Computed values

With r2SCAN+rVV10, we obtain for FeHfZrS5 (P4/nmm) a ΔEf of -1.2 eV/atom. Calculations on TiSi₃ (P4/nmm) with r2SCAN yield a ΔEf of -0.2 eV/atom. Calculations on Zr₃Cd₂B₄ (R-3m) with r2SCAN yield a ΔEf of -0.7 eV/atom. With r2SCAN, we obtain for AlMo₂N₅ (P-3) a ΔEf of -0.7 eV/atom. With r2SCAN, we obtain for GdNbSiN₄ (Cc) a ΔEf of -1.3 eV/atom. Calculations on Co2FeRuS5 (C2/m) with r2SCAN+rVV10 yield a ΔEf of -0.4 eV/atom. Calculations on V(AsO₄)F (C2/m) with r2SCAN+U+rVV10 yield a ΔEf of -2.0 eV/atom. With r2SCAN, we obtain for AlTi3N5 (P-1) a ΔEf of -1.6 eV/atom.